Simulation summary

## Ca4TiSn3O12 (calcium titanium tin oxide) (R-3), ion: Cu, by: interstitial, directions: 1
a search for hops corrected in HSE06 (with a learned potential, which alone relaxed some or all structures) results
migration barrier for interstitial Cu along the easiest path, by HSE06: 2.18 eV

## CaHf4O9 (P-1), ion: Cu, by: interstitial, directions: 1
a search for hops corrected in HSE06 (with a learned potential, which alone relaxed some or all structures) results
remark: here with no correction for the supercell's size
migration barrier for interstitial Cu along the easiest path, by HSE06: 1.41 eV

## Si39C41 (P-4), ion: Cu, by: interstitial, directions: 1
HSE06 (on a learned potential's structures, which DFT didn't relax again where its forces were small, with any size correction from that potential's own relaxations, and in HSE06's lattice) results
remark: here with no correction for the supercell's size
migration barrier for interstitial Cu along the easiest path, by HSE06: 0.86 eV

## SnNb2O7 (tin niobium oxide) (C2/c), ion: Cu, by: interstitial, directions: 1
a search for hops corrected in HSE06 (with a learned potential, which alone relaxed some or all structures) results
migration barrier for interstitial Cu along the easiest path, by HSE06: 1.27 eV

## AlCrO3 (R32)
a search for hops corrected in HSE06 (with a learned potential, which alone relaxed some or all structures) results
migration barrier for interstitial Cu along the easiest path, by HSE06: 2.59 eV

## V3P2O8 (Cmce)
HSE06 (on a learned potential's structures, which DFT didn't relax again where its forces were small, with any size correction from that potential's own relaxations, and in HSE06's lattice) results
remark: here with no correction for the supercell's size
migration barrier for interstitial Cu along the easiest path, by HSE06: 1.14 eV

## CdGeO3 ilmenite, ion: Cu, by: interstitial, directions: 1
a search for hops corrected in HSE06 (with a learned potential, which alone relaxed some or all structures) results
migration barrier for interstitial Cu along the easiest path, by HSE06: 1.58 eV